We ran DFT-r2SCAN on LiYCu4 (F-43m) and found that its cell volume per atom is 14.9 Å³/atom.
We ran SevenNet-l3i5 (machine-learned potential) on CuZnGe (F-43m) and found that its formation energy per atom is 0.02 eV/atom.
We ran DFT-PBEsol on Mo2GeSi3 (Cm) and found that its electrical resistivity at 300 K is 17.1 μΩ cm.
When Mg2HfTiO6 (R3) (-0.75% uniaxial strain along [0001]) is calculated with SevenNet-0 (machine-learned potential), the elastic strain energy is 0.390 meV atom⁻¹ and the applied uniaxial stress (σ > 0 for tension) is -1.496 GPa.
We ran DFT-PBEsol on NbIrSi (F-43m) and found that its G_H is 88.29 GPa, its polycrystalline Young's modulus (Hill) is 233.7 GPa, its elastic constant C11 is 309.5 GPa, its elastic constant C12 is 176.2 GPa and its elastic constant C44 is 106.6 GPa.
We ran DFT-PBEsol on Ba2IrH5 (I4mm) and found that its lowest q = 0 optical phonon frequency ν_opt (minus sign if imaginary) is 85.78 cm-1.
We ran DFT-HSE06 on PdCuIn2 (Fm-3m) and found that its average DOS within approximately ±0.2 eV of the Fermi level is 0.177 states/eV per atom, its avg. Fermi velocity v_F is 15.50 10⁵ m/s, its G_H is 26.74 GPa, its polycrystalline Young's modulus (Hill) is 73.95 GPa, its elastic constant C11 is 118.3 GPa and its elastic constant C12 is 98.72 GPa.
When LaAlSeS (Pm) is calculated with DFT-PBEsol, the total (electronic + ionic) dielectric constant is 29.1.
When HgZn3STe3 (P3m1) is calculated with r2SCAN+rVV10 (remark: doubtful: the gap is so narrow that the bands may be crossed or inverted), the calculated E_gap is 0.06 eV.
When Pt5Tl (Cmmm) is calculated with DFT-r2SCAN, the formation energy per atom is -0.02 eV/atom.
We ran PET-OMat-S (machine-learned potential) on In3AlN3Sb (P3m1) (on the lattice of In3AlN3As) and found that its lowest q = 0 optical phonon frequency ν_opt (minus sign if imaginary) is 37.77 cm-1.
We ran vdW-DF-C09 on Ba2LaRuO6 (P-1) (+1% biaxial strain in the (100) plane) (remark: not the ground state) and found that its net magnetization is 0.30 μB per atom.
When Sr3PtO4 (I4/mmm) is calculated with DFT-HSE06, the formation energy per atom is -2.18 eV/atom.
We ran DFT-PBEsol on PdIn (Pm-3m) (+2.25% uniaxial strain along [111], other dimensions held) (remark: without LO-TO splitting) and found that its highest-frequency Γ mode without LO–TO splitting is 142 cm-1.
We ran HISS+SOC on BaAu2Si2 (I4/mmm) and found that its incompressibility is 92 GPa.
We ran PET-MAD-S 1.6 (machine-learned potential) on Hf2WB2 (P4/mbm) and found that its G_H is 150.0 GPa, its polycrystalline Young's modulus (Hill) is 358.1 GPa, its elastic constant C11 is 379.2 GPa, its elastic constant C12 is 100.0 GPa, its elastic constant C13 is 105.3 GPa and its elastic constant C33 is 375.6 GPa.